Simulation summary

compound	symmetry	functional	remark	electron effective mass m* [m_0]
tetragonal InKCl4	No. 82	MS2	-	0.68
Mg2In2S2Se3	P-3m1	rVV10	-	0.10
monoclinic In2TlNaCl4	No. 10	r2SCAN+rVV10	-	0.49
tetragonal K6S2Se	No. 139	optB88-vdW	-	0.32
Sn4GeTe5	I4	DFT-PBEsol	doubtful: the gap is so narrow that the bands may be inverted	0.12
orthorhombic CaCsBr2Cl	No. 65	TASK	-	0.80
orthorhombic ordered In0.6Ga0.2Al0.2P	No. 44	DFT-PBEsol	-	0.10
CsBaHgSb	F-43m	DFT-PBEsol	-	0.17
orthorhombic ordered Ba0.75Ca0.25Te	No. 65	DFT-r2SCAN	doubtful	0.39
tetragonal MgCs2Br4	No. 139	DFT (LDA)	-	0.34
trigonal Mg2SrF6	No. 162	vdW-DF-cx	-	0.53
Mg3Zn3SSe2Te3	Pm	r2SCAN-L	-	0.18